DFT results

Formula, Space group, System, Theory, Remark, Result
Si₇C, Amm2, "[100], [001] shear strain component = +1.12%", MACE-MPA-0 (machine-learned potential), -, lowest optical phonon frequency at Γ (imaginary shown as negative) 103.8 1/cm
Al₂Se₅, I4/m, -, AM05, -, effective mass of electrons 0.55 m_e
AlLu₂ScO₆, C2/m, -, SG4, without LO-TO splitting, highest optical phonon frequency at Γ 723 1/cm
ScSb₃Se₄Te₂, Cm, -, HSEsol+SOC, -, theoretical E_gap 0.8 eV
MgVGe, P4/nmm, -, DFT-HSE06, -, formation energy -0.3 eV per atom
MgLi₂GeSe₄, I-4, -, DFT-r2SCAN, -, theoretical E_gap 2.5 eV
MoTaAsP, Imm2, -, PET-OMat-S (machine-learned potential), -, V/N 16 A^3/atom
YPdHgGe2, I-4m2, -, DFT-HSE06, without LO-TO splitting, highest optical phonon frequency at Γ 289 1/cm
LiRh2In, Fm-3m, -, DFT-HSE06, -, lowest optical phonon frequency at Γ (imaginary shown as negative) 165.4 1/cm
Al₂Ag₂La, I4/mmm, biaxially strained by +1.5% in the (110) plane, PET-MAD-S 1.6 (machine-learned potential), doubtful: it relaxed to a cell whose proportions differ from the given one's by over 8%, strain energy 3.067 meV per atom; average in-plane stress (σ_xx + σ_yy)/2 (tensile > 0) 1.606 GPa
Sc2Ru3Al, Cmmm, -, DFT-HSE06, -, formation energy -0.7 eV per atom
Li2PbGeTe3Se, Cm, -, DD-r2SCANH, -, theoretical E_gap 1.7 eV
Ga₂Ir₂Gd, I4/mmm, uniaxially strained by +1% along [001], DFT-PBEsol, -, total magnetic moment per atom 1.4 μ_B/atom
AlAu₂Mg, P4/mmm, -, DFT-PBEsol, -, lowest optical phonon frequency at Γ (imaginary shown as negative) 43.50 1/cm
CdPb₂S₃, Immm, "(001) biaxial strain, ε_∥ = +4.5%, ε_⊥ = 0", DFT-HSE06, -, lowest optical phonon frequency at Γ (imaginary shown as negative) -97.40 1/cm
Sr₃Ba₃SSe₃Te₂, Cm, -, vdW-DF-C09, doubtful, effective mass of electrons 0.37 m_e
Na2Mg2PSb, P4mm, -, MGGAC, -, effective mass of electrons 0.39 m_e
Cd₂BeTe₃, P3m1, using the BeZn₂Te₃ cell parameters, DFT-r2SCAN, -, average nearest-neighbor distance ⟨d_NN⟩ 2.517 angstrom; average distance from the Cd site to its 4 nearest neighbors 2.665 angstrom
PbNi₂Sc, Fm-3m, -, DFT-PBEsol, -, V/N 15 A^3/atom
GaAlRb₂SiGe, Cm, -, DFT-r2SCAN, -, "orientationally averaged effective hole mass (harmonic average) 0.132 m_e; highest zone-center phonon frequency of the computed cell 431.0 1/cm; energy of mixing ΔE_mix (reference states: Rb₂Ga₂SiGe and Rb₂Al₂SiGe, both in space group P-6m2) 2.317 meV per atom"
In₇N₃Sb₄, R3, -, DFT-r2SCAN, -, theoretical E_gap 0.0 eV
Ba3Hf2S7, I4/mmm, -, DFT-HSE06, -, theoretical E_gap 1.5 eV
Mg₇S₂Se₃Te₂, R3m, -, r2SCAN+rVV10, -, formation energy -1.4 eV per atom
AlKS₂, C2, -, DFT-r2SCAN, -, static ε_r 7
Ti2TaAl3, P2/m, -, HSE12s+SOC, -, V/N 16 A^3/atom
NaHg2GaS4, I-42m, on the lattice of AgHg2GaS4, PET-OMat-S (machine-learned potential), without LO-TO splitting, highest optical phonon frequency at Γ 331 1/cm
Heusler GaCo₂Ta, -, -, PBEsol+SOC, -, N(E) within ~0.2 eV of E_F 0.455 states/eV per atom; highest spin magnetic moment among all atomic sites 0.973 μB; magnitude of the largest atomic orbital magnetic moment 0.057 μB
Ni₃WTi₄, P4/mmm, -, r2SCAN+rVV10, -, formation energy -0.2 eV per atom
ThSrBr₆, C2/m, using the CaThBr₆ cell parameters, rVV10, -, lowest optical phonon frequency at Γ (imaginary shown as negative) 16.97 1/cm
CsTlTaSI5, Imm2, -, DFT-PBEsol, doubtful, orientationally averaged effective hole mass (harmonic average) 0.854 m_e
Al₂CuY, Cmcm, -, DFT-HSE06, doubtful: it includes the strain energy of another functional's geometry, formation energy -0.5 eV per atom
HfZrSnSe5Te, Cm, -, r2SCAN+D3(BJ), -, V/N 27 A^3/atom